Computed values

LMBJ gives a neutral Mg-on-Mn antisite defect (Mg(Mn)) in rhombohedral F6Li2MgMn [R3] (40-atom cell) a net spin moment of the cell of 15 μB and a largest spin moment on one atom of 4.706 μB. LDA predicts that the monoclinic Ir2Sn3 (010) surface [C2/c] (9.0 Å film) (remark: doubtful: it includes the strain energy of another functional's geometry) has a surface energy of 1.34 J/m². HSE06 gives the (010) surface of BaSi2 [C2/m] (10.4 Å film) a density of states within about 0.2 eV of the Fermi level of 0.197 states/eV per atom. SG4 gives Mo substituting for Hf (site 4 of 4) in Hf4Ti3CN6 [R3m] (8.33% Mo) a density of states within about 0.4 eV of the Fermi level of 0.348 states/eV per atom.